DFT results

At the DFT-r2SCAN level, Ca$_{2}$Ag$_{2}$In (No. 15) shows a bulk modulus of 48 GPa. According to DFT-r2SCAN, NbPd$_{14}$Zn (No. 123) has a formation energy per atom of -0.2 eV/atom.